Simulation summary

Formula  Symmetry  System  Functional  Remark  Change in relaxed cleavage energy per ruthenium atom (energy of segregation from the crystal to the cleaved surface, negative means embrittlement) [eV]  Change in relaxed work of separation ΔW_sep/W_sep,0 relative to the pure crystal [%]  Relaxed W_sep (total for the two surfaces) [J m-2]
molybdenum disilicide  I4/mmm  cleavage along a (001) plane doped with Ru at Mo sites, C11b-type structure, Ru coverage 2.44 nm⁻² (1 per 4 in-plane primitive cells), neutral supercell, cut across a 1.33 Å interplanar gap, both faces Si-terminated  DFT-r2SCAN  not checked against measurements  -0.79  -6.2  4.62